Simulation summary

| compound | case | functional | remark | formation energy with the Fermi level at midgap [eV] | equilibrium charge state for a mid-gap Fermi level [e] | ΔE_f(q = +2) with the Fermi energy at the VBM [eV] | ΔE_f(q = +1) with the Fermi energy at the VBM [eV] | ΔE_f(q = 0) with the Fermi energy at the VBM [eV] |
|---|---|---|---|---|---|---|---|---|
| cadmium telluride | Pb_Cd center, with the pure elements as reservoirs | HSE06 | not checked against measurements | 1.17 | 0.00 | 0.60 | 0.66 | 1.17 |